Formula	Space group	System	Theory	Remark	Result
amorphous SiO₂ with 4.1×10¹⁴ OH/cm²	-	reaction O-H* + AlMe3 → O-AlMe2* + CH4 (AlMe3 = trimethylaluminium) at a full inhibitor layer of (dimethylamino)trimethylsilane (bound by SiMe3(NMe2) + H* → SiC3H9* + C2H7N; 2.8 per nm²), lateral cell area 1.45 nm², under 10 Pa of gas	transition-state theory on r2SCAN+rVV10	not checked against measurements; one patch of a glass that a learned potential made; the slab has a lower form; with estimated vibrations	Arrhenius activation energy of the surface reaction starting from the adsorbed state at 250 °C 0.93 eV; log10(A / s⁻¹) for the reaction from the adsorbed state at 250 °C 8.3; log k (base 10, k in s⁻¹) for the surface reaction from the adsorbed state at 250 °C -0.6; log10(k_rev/s⁻¹) at 250 °C -10.9; log10 of the reaction probability per surface collision at 250 °C -12.2
gas-phase reaction BiH2(NEtMe) → BiH2(NHMe) + C2H4	-	-	PBE0-D3(BJ)	-	imaginary frequency of the transition state (absolute value) 1302 cm⁻¹; C-H distance of the breaking bond at the TS 1.652 angstrom; N-C distance of the breaking bond at the TS 1.533 angstrom; N-H distance of the forming bond at the TS 1.171 angstrom
theta-aluminum oxide	-	vacancy-vacancy pair (Vac_Al–Vac_O), charge +1, spin 1, on the Al site with 4 O at a mean 1.77 Å and the O site with 3 Al at a mean 1.83 Å, about C1 symmetry, nucleus: Al with 6 O at 1.85 to 1.99 Å, 1.89 Å from the atom with the most spin, mean of 2 alike	HSE06 hybrid DFT	-	²⁷Al quadrupolar coupling constant 3.42 MHz; quadrupole asymmetry parameter 0.30; atomic spin population (Voronoi partitioning) -0.005 electrons; s-orbital spin population in the atom's PAW sphere -0.003 electrons; site-projected net spin of p character (PAW sphere) -0.005 electrons; atomic d spin population ρ_d (PAW sphere) -0.001 electrons
Si(100)-(2×1), with one F on each dimer atom	-	C atom (bonded to 3 H and N; one of 2 alike) of intact adsorbed SiMe3(NMe2), coverage 0.85 per nm²	PBEsol ΔSCF on r2SCAN+rVV10 geometries	not checked against measurements	C 1s CLS (reference: C bonded to 3 H and 1 N in gaseous TMSDMA) 0.80 eV
the reaction H2* → 2 H* on Mo(110) precovered with 2.3 PhEt per nm²	-	1.75 nm² cell, PhEt: ethylbenzene	optB88-vdW//rev-vdW-DF2	the same calculation in rev-vdW-DF2 missed its lab check on clean surfaces' barriers; it may split as it lands	barrier height from the adsorbed reactant to the transition state 0.10 eV
RhSn4	I41/acd	r2SCAN structure	PBEsol + Boltzmann transport with a constant relaxation time	the same calculation in r2SCAN missed its lab check on Hall coefficients for a constant mean free path; a component's sign depends on the scattering that is assumed	weak-field ordinary Hall coefficient at 295 K with the magnetic field along the a axis 4.75 ×10⁻¹⁰ m³/C; normal Hall coefficient at 295 K in a weak magnetic field parallel to c (negative for n-type conduction) -1.70 ×10⁻¹⁰ m³/C; ordinary ⟨R_H⟩ (295 K, B → 0, orientation average) 2.60 ×10⁻¹⁰ m³/C
the reaction CHNH* → CH* + NH* on Co/Si-terminated CoSi(100)	-	-	harmonic transition-state theory on optB88-vdW//rev-vdW-DF2	the same calculation in rev-vdW-DF2 missed its lab check on barriers	log10 of the forward rate coefficient in s⁻¹ at 200 °C -0.6; log10 of the forward rate coefficient in s⁻¹ at 300 °C 1.7; log10 of the forward rate coefficient in s⁻¹ at 400 °C 3.4; log10(k_rev/s⁻¹) at 300 °C, per site at unit coverages 1.2
the reaction SiI3OH* → SiI3* + OH* on Si-terminated Mo3Si(110)	-	-	optB88-vdW//rev-vdW-DF2	not checked against measurements	ΔE_rxn (species adsorbed separately) 0.00 eV
the gas-phase dissociative ionization e⁻ + WCp(CO)2(NO) → WCp(CO)2⁺ + NO + 2 e⁻	-	-	ωB97M-V//ωB97X-D3(BJ)	not checked against measurements; far from the other functionals; a ground state's spin is unsure	0 K thermochemical threshold energy 10.55 eV
amorphous In-Ga-Zn oxide (In:Ga:Zn = 3:2:1)	-	In atom (neighbours O at 2.12, 2.16, 2.16 and 2.22 Å; H at 1.79 Å; nearest metal In at 3.23 Å; 1.79 Å from the defect) at an O vacancy holding one H (charge -1; as H on metal; the missing O was bonded to 2 In, 1 Ga and 1 Zn; nearest metals Ga at 2.1 Å, In at 2.1 Å, Zn at 2.4 Å, In at 2.5 Å and In at 3.6 Å)	LAK ΔSCF on r2SCAN geometries	not checked against measurements; a learned potential made the glass; metals trap two of the electrons, and in HSE06 such forms are almost never as stable as charge +1; includes a lasting rearrangement of the glass; without the cell's charged background, about 0.2 eV higher per unit of positive charge	In 3d chemical shift in binding energy, referenced to the average of all In sites in the defect-free film -0.26 eV
the reaction CH* → C* + H* on Ru(10-11)	-	-	rev-vdW-DF2	-	length of the breaking C-H bond in the transition state 1.47 angstrom; abs(ν_imag) at the TS, rigid slab 932 cm⁻¹; total net Bader charge of the adsorbed species in the TS geometry -0.74 e; ZPE difference between transition state and initial state -0.16 eV
perovskite-phase CaHfO₃	-	epitaxial (110) film, in-plane biaxial strain of +2%, orthorhombic Pnma, pseudocubic cell with a ≤ b	PBEsol on r2SCAN+rVV10 geometries	this method missed its lab check	ε_∞ along a 4.45; electronic dielectric constant ε_∞ along b 4.45; clamped-ion dielectric constant in the c direction 4.42